Calculated properties

Within PET-OMat-S (machine-learned potential), RuTlLiH<sub>6</sub> (P312) is found to have a compression modulus of 35 GPa. Zn<sub>2</sub>Cs<sub>2</sub>AsSb (P-6m2) was studied in PET-OMat-S (machine-learned potential), where its compression modulus equals 24 GPa. GaAl2As3 (P31m) was studied in PET-MAD-S 1.6 (machine-learned potential), where its compression modulus equals 68 GPa. Ag<sub>3</sub>ScY<sub>2</sub>O<sub>6</sub> (C2/m) was studied in MACE-MPA-0 (machine-learned potential), where its compression modulus equals 99 GPa. Within DFT-PBEsol, Sr2Ca2Mg2P2BiSb (Cm) is found to have a compression modulus of 41 GPa. Within DFT-PBEsol, CdZnK<sub>2</sub>STe<sub>2</sub> (Cm) is found to have a compression modulus of 21 GPa. ZnHgMgS<sub>3</sub> (Cm) was studied in PET-OMAD-S (machine-learned potential), where its compression modulus equals 63 GPa. Within GFN1-xTB (tight binding), MgPb<sub>3</sub>Se<sub>4</sub> (R-3m) is found to have a compression modulus of 81 GPa. Ga<sub>2</sub>In<sub>2</sub>AsSbP<sub>2</sub> (Pm) was studied in PET-OMat-S (machine-learned potential), where its compression modulus equals 54 GPa. ZnHg<sub>2</sub>SeTe<sub>2</sub> (I-4m2) was studied in Stillinger-Weber (force field), where its compression modulus equals 48 GPa. Within DFT-PBEsol, KCs<sub>2</sub>Cl<sub>3</sub> (P-3m1) is found to have a compression modulus of 16 GPa. Within rVV10, PdAlF6 (C2/m) is found to have a compression modulus of 49 GPa.